Computed values

Formula  Space group  Method  Cohesive energy with spin-orbit coupling [eV/atom]
TaK2H7  C2/c  r2SCAN meta-GGA  2.87
Hf3Sc4O12  P1  r2SCAN meta-GGA  7.40
ZnIrNbMg  F-43m  r2SCAN meta-GGA  4.36
C10H12O2S4W  P-1  r²SCAN+rVV10  4.73
K3Os(SO2)(CN)4·H2O  P-1  r²SCAN+rVV10  5.02
NbTaMgO6  P21212  r2SCAN meta-GGA  6.69
Al2Ir2Mn2TiHf  P-4m2  r2SCAN meta-GGA  5.36
Cu2HfS3  P21/m  r2SCAN meta-GGA  4.79